DFT results

Q: What does PBE give for a neutral Ge vacancy defect in SnSi<sub>3</sub>CGe<sub>3</sub> (space group R3m, no. 160) (supercell size: 32 atoms)?
A: The mean radial shift ⟨Δr⟩ of the defect's first neighbours (negative if inward) is -0.379 Å and the largest atomic shift in the host crystal is 0.948 Å.